The substitutional-interstitial Ta-N pair (Ta on the Ru site) in Ru (#194) (96-site cell, d_pair = 3.63 Å, 2 host neighbors in common, CN(N–Ru) = 6) was studied in RPBE on rescaled r2SCAN geometries (remark: not checked against measurements), where its pair binding energy (positive when binding is favorable) equals 0.075 eV.